Calculated properties

compound, symmetry, case, method, remark, result
cluster of 4 Sb atoms on Ir(111), -, unreacted with the surface, PBEsol, the same calculation in r2SCAN+rVV10 missed its lab check, heaped or upright minus flat-lying energy difference 3.18 eV
bare Co(0001), -, "C atom (bonded to 2 H and 2 C; one of 2 alike) of intact adsorbed BuNH2, coverage 1.19 per nm²", PBEsol ΔSCF on r2SCAN+rVV10 geometries, "its lab check passed, but had no case like this; the hole is probably overscreened in this small cell", "C 1s binding energy (referenced to the Fermi level, calibrated to one measured line) 284.94 eV"
second transition state in the aqueous oxidation of the Si-Si bond of Si(SiH3)3-SiH3 (a cluster model of silicon) by H2O2 with F⁻, -, "3 further explicit waters, etchant at 1 mol/L, its parts already together, multistep oxidation; at this point: 2 Si-O bonds form, O-O breaks and H transfer", B3LYP-D4/C-PCM, -, internuclear distance of the scissile Si–Si bond to the leaving group 3.341 Å; modulus of the imaginary frequency ω_i 497 1/cm; length of the partially formed Si-O bond 2.682 Å; angle between the forming bond and the leaving-group bond 73 degrees
substitutional W (on Si) at the (131) twin interface in Strukturbericht C54 TiSi₂, -, "1.37 solute atoms per nm², with a the shortest axis and c the longest", LAK + Landauer transport, the same calculation in r2SCAN missed its lab check on pure metals' clean boundaries; may not be converged, solute contribution to the specific grain boundary resistance -0.020 fΩ m²; RA product 1.89 fΩ m²; mean electron reflection probability 54.3 %; G/A (Landauer) 0.2869 ×10¹⁵ S/m²
amorphous GaZnO_x (Ga/Zn = 5/1), -, "Ga atom (bonded to 5 O; 3.45 Å from the defect) at an O vacancy with one H 2.1 Å away (charge -1; as H on metal; the missing O was bonded to 3 Ga; the metals nearest to the vacant site are Ga at 1.5 Å, Ga at 1.7 Å, Ga at 2.5 Å, Ga at 3.5 Å and Zn at 3.5 Å)", HSE06 on r2SCAN geometries, such values missed their lab check; a learned potential made the glass; metals trap two of the electrons, nuclear quadrupole coupling constant C_Q of ⁷¹Ga 11.3 MHz
α-cristobalite SiO₂(101) slab with 4.9 single Si–OH groups per square nanometer of surface, -, "reaction O-SiH2(NHtBu)* + MeOH → O-SiH2(OMe)* + tBuNH2 (co-reactant's ligand exchange; following O-H* + SiH2(NHtBu)2 → O-SiH2(NHtBu)* + tBuNH2; the grafted Si is bonded to one O of the surface), 1.63 nm² cell", HSE06-D3(BJ)//r2SCAN+rVV10 with a CCSD(T) cluster correction, r2SCAN+rVV10 missed its lab check on barriers; a higher saddle may lie on the way; the by-product is still bonded; the saddle covers only part of the step, backward activation energy from the adsorbed product complex 0.22 eV
gas-phase reaction Hf(MeCp)2(CH3)2 + cyclo[CH2SiH2CH2SiH2] → Hf(CH2SiH2CH2SiH2(cyclo[CHCHCHCHC(CH3)]))(MeCp)(CH3)2, -, second reactant: a molecular model of a carbosilane ring of two Si; surface modeled: a low-k organosilicate, transition-state theory with Eckart tunneling on ωB97M-V//ωB97X-D3(BJ), "not checked against measurements; another of the model's groups binds in the highest saddle, which may lie too low; part of the path wasn't followed, so the barrier may be higher", decadic logarithm of the fraction of reactive collisions in the infinite-pressure limit at 100 °C -37.1; decadic logarithm of the fraction of reactive collisions in the infinite-pressure limit at 200 °C -30.7; decadic logarithm of the fraction of reactive collisions in the infinite-pressure limit at 300 °C -26.5; decadic logarithm of the fraction of reactive collisions in the infinite-pressure limit at 400 °C -23.6
"Al-substituted Zn₂SnO₄ (P₄₁₂₂) (3.12% Zn-site substitution, [Al] = 7.7×10²⁰ cm⁻³)", -, "periodic array of neutral dopants, site beside 6 O, at the undoped r2SCAN lattice, no spin-orbit coupling", r²SCAN, the same calculation in HSE06 missed its lab check, "calculated carrier-induced bandgap shift at matched electron density (undoped host, uniform neutralising background) -0.010 eV; absorption-edge blueshift for the pristine host with as many added electrons and a uniform compensating background 0.955 eV; electron effective mass from the plasma frequency (undoped host in jellium, same n) 0.398 m_0; bare plasma frequency ω_p of the dopant-free host with equally many electrons in jellium 1.63 eV"
4H-SiC, P63mc, "K on C's site, 4H polytype, hexagonal (h) C site, charge +1, 2 unpaired electrons, no free-carrier scattering, 1e20 defects/cm³, averaged over directions", HSE06 (partly with r2SCAN force constants) + T-matrix and Boltzmann transport, "the same calculation in r2SCAN missed its lab check on dopants that give free carriers; the defect's scattering is probably a little low; leaves out scattering by the defect's spin or reorientation; from a small supercell, whose images affect the defect strongly", phonon thermal conductivity at 300 K with mean free paths limited to 20 nm by boundary scattering 24.3 W m⁻¹ K⁻¹; phonon thermal conductivity at 300 K with mean free paths limited to 100 nm by boundary scattering 50.7 W m⁻¹ K⁻¹; phonon thermal conductivity at 300 K with mean free paths limited to 1000 nm by boundary scattering 85.7 W m⁻¹ K⁻¹
clean Mo(110) surface, -, "C atom (in C8H13Pt; bonded to H and 2 C, and to 2 Mo of the surface) of the adsorbed product of the step Pt(MeCp)Me3 → Pt(MeCp)Me2* + Me*, coverage 0.89 per nm²", RPBE ΔSCF on r2SCAN+rVV10 geometries, not checked against measurements; the product may have lower forms, "core-level C 1s binding-energy shift (relative to C bonded to H, 2 C and Pt in gaseous Pt(MeCp)Me3, C-C 1.43 Å, C-Pt 2.33 Å, after adding the adsorbate-free surface's work function) -1.30 eV"
bare rutile GeO2(110), -, "ordered monolayer of the sulfonic acid C12H26O3S (R-SO3H → RSO3* + H*, R = dodecyl, H* on a surface anion), 3.74 molecules per nm², 2 per cell", rev-vdW-DF2, this kind of calculation missed its lab check; sensitive to the slab's thickness; such changes were mostly too negative, WF shift vs. uncoated substrate (flat-band vacuum-level step) -1.98 eV
theta-Al₂O₃, C2/m, "N–vacancy complex (N_O–V_Al), charge -3, spin 1/2, on the Al site with 4 O at a mean 1.77 Å and the O site with 3 Al at a mean 1.83 Å, about Cs symmetry", DD-PBE0 on HSE06 geometries, -, net unpaired spin on all aluminum atoms combined 0.00 electrons; net unpaired spin on all nitrogen atoms combined 0.91 electrons; net unpaired spin on all oxygen atoms combined 0.10 electrons